Simulation summary

[RPBE on rescaled rev-vdW-DF2 geometries] interstitial Cl atom beneath the NiAl(100) surface with Al termination, 1.5 Cl atoms/nm², most stable site 2.15 to 4.3 Å deep (remark: the same calculation in rev-vdW-DF2 missed its lab check on pure metals; a host atom moved far off its site; metastable, as a structure with a displaced host atom lies over 1 eV lower): energy with respect to surface-adsorbed Cl = 7.38 eV